DFT results

## PdRh2Si2 (P4/mbm, no. 127)
SevenNet-0 (machine-learned potential) results
ΔE_f: -0.76 eV per atom

## GeNi2O6 (C2/m, no. 12)
RPA@r2SCAN results
ΔE_f: -1.04 eV per atom

## SrCaMgTe3 (C2/c)
DFT (PBEsol) results
ΔE_f: -1.37 eV per atom

## L21 AlNi2Ta
BEEF-vdW results
ΔE_f: -0.46 eV per atom

## Zr3TiTa4Si4 (I4mm)
PET-OMat-S (machine-learned potential) results
ΔE_f: -0.63 eV per atom

## CaFeGe2Ru (I-4m2, no. 119)
PET-OMat-S (machine-learned potential) results
ΔE_f: -0.39 eV per atom

## AgCl4Li3 (R3m, no. 160)
PET-OMat-S (machine-learned potential) results
ΔE_f: -1.63 eV per atom

## HIrSSe (R3m)
MS-PBEl results
ΔE_f: -0.18 eV per atom

## Cu2Ga2La (I4/mmm, no. 139)
DFT (LDA) results
ΔE_f: -0.44 eV per atom

## AuLaSb (P6_3mc, no. 186)
DFT (PBEsol) results
ΔE_f: -0.92 eV per atom

## Hf2Nb5VS12 (P1)
LAK results
remark: doubtful: it includes the strain energy of another functional's geometry
ΔE_f: -1.29 eV per atom

## AlIn3PSb3 (P3m1, no. 156)
optB86b-vdW results
remark: doubtful: it includes the strain energy of another functional's geometry
ΔE_f: -0.05 eV per atom

## Cu4In2MgTi (P4/mmm, no. 123)
hybrid DFT (HSE06) results
ΔE_f: -0.14 eV per atom

## Ge2Se6Sn (C2/c, no. 15)
DFT (r2SCAN) results
ΔE_f: -0.30 eV per atom

## CMo2N2Ti (Cm, no. 8)
rev-vdW-DF2 results
remark: doubtful: it includes the strain energy of another functional's geometry
ΔE_f: -0.92 eV per atom

## NbPt2Se4Te2 (C2/m, no. 12)
rVV10 results
ΔE_f: -0.29 eV per atom

## SrNiSnGe2 (I4mm)
MACE-MPA-0 (machine-learned potential) results
ΔE_f: -0.43 eV per atom

## La2Ru3Si6Y (C2/m, no. 12)
hybrid DFT (HSE06) results
ΔE_f: -0.84 eV per atom

## Zr2ZnN (R-3m)
mBEEF results
ΔE_f: -1.05 eV per atom

## CdMg2O8Sn2Zn (Imm2, no. 44)
SevenNet-l3i5 (machine-learned potential) results
ΔE_f: -1.86 eV per atom

## AgNi2Sb (Fm-3m, no. 225)
DFT (PBEsol) results
ΔE_f: -0.02 eV per atom

## C2TaV2 (Immm, no. 71)
r2SCAN+SOC results
ΔE_f: -0.67 eV per atom

## BaIPb (R-3m, no. 166)
r2SCAN+D3(BJ) results
ΔE_f: -1.44 eV per atom

## AsB2InSb2 (P3m1, no. 156)
BEEF-vdW results
ΔE_f: 0.28 eV per atom

## Zn2Hg3Te5 (I-4m2)
SevenNet-l3i5 (machine-learned potential) results
ΔE_f: -0.29 eV per atom

## BaBiPO6 (P312)
MACE-MPA-0 (machine-learned potential) results
ΔE_f: -1.93 eV per atom

## Fe4Mo (I4/m, no. 87)
DFT (PBEsol) results
ΔE_f: 0.03 eV per atom

## B4PAsSb2 (I-42m)
DFT (LDA) results
ΔE_f: 0.16 eV per atom

## Mg2Se2Te5Zn5 (R3m, no. 160)
SevenNet-0 (machine-learned potential) results
ΔE_f: -0.68 eV per atom

## NaCdGaTe3 (Cm)
DFT (r2SCAN) results
ΔE_f: -0.63 eV per atom

## Na2LiInCl6 (R3)
PET-MAD-S 1.6 (machine-learned potential) results
ΔE_f: -1.82 eV per atom

## NSi3 (P6_322, no. 182)
RPA@r2SCAN results
ΔE_f: 0.92 eV per atom